Calculated properties

When Co5Pd3 (space group P-6m2, #187) is calculated with MEAM (force field) (remark: without LO-TO splitting), the highest Γ-point phonon frequency is 295 1/cm. When ordered Mg0.5Zn0.5Te (space group P-4m2, #115) is calculated with SevenNet-0 (machine-learned potential) (remark: without LO-TO splitting), the highest Γ-point phonon frequency is 262 1/cm. When a two-dimensional crystal of NbSe2 (strained +2% along both in-plane axes) is calculated with PET-MAD-S 1.6 (machine-learned potential) (remark: without LO-TO splitting), the highest Γ-point phonon frequency is 271 1/cm. When HgAs2O6 (space group P-31m) (+0.75% biaxial strain in the (0001) plane) is calculated with PET-OMat-S (machine-learned potential) (remark: without LO-TO splitting), the highest Γ-point phonon frequency is 685 1/cm.